Simulation summary

With GGA-PBEsol, we obtain for IrPdSi₂ (Pmn2₁) a bulk modulus of 207 GPa.

Calculations on Zn₈S₆SeTe (R3m) with PET-OMat-S (machine-learned potential) yield a bulk modulus of 62 GPa.